r2SCAN meta-GGA gives Be2InSi2N5 (C2) a ΔE_f of -1.03 eV per atom. r²SCANh gives Cu16Cd8RuSi7Te8S24 (Cm) a theoretical density of 4.92 g/cm3 and a signed distance to the hull of all other phases (positive above) of 83 meV atom⁻¹.